First-principles data

threefold-coordinated F in 4.6 nm HfO₂ on 1.6 nm SiO₂ with a +0.4 V dipole by DFT-HSE06 -> binding energy 0.000 eV